DFT results

SrV$_{3}$O$_{8}$(100) (space group #12), 12.9 Å film by r²SCAN → surface energy 1.11 J/m²
NaMg2AlSe4 (space group I-42m), (100) surface, 12.6 Å film by HSE → surface energy 0.61 J/m²
Ti$_{2}$TaMo$_{2}$(0001) (space group #166), 4.6 Å film by DFT-LDA → surface energy 2.49 J/m²
Ir$_{3}$Zn$_{2}$(10$\bar{1}$1) (space group #166), 4.7 Å film by HSE (remark: doubtful: it includes the strain energy of another functional's geometry) → surface energy 2.33 J/m²
Zr$_{2}$In(11$\bar{2}$0) (space group #194), 10.0 Å film by r²SCAN → surface energy 1.55 J/m²
La3Au2Ag3 (space group P-62m), (10-10) surface, 12.9 Å film by optPBE-vdW (remark: doubtful: it includes the strain energy of another functional's geometry) → surface energy 1.15 J/m²
NiCu$_{3}$(110) (space group #123), 8.8 Å film by PET-OMat-S (machine-learned potential) → surface energy 1.82 J/m²
ZnSnSbBi(11$\bar{2}$0) (space group #160), 9.1 Å film by DFT-LDA (remark: doubtful: it includes the strain energy of another functional's geometry) → surface energy 0.53 J/m²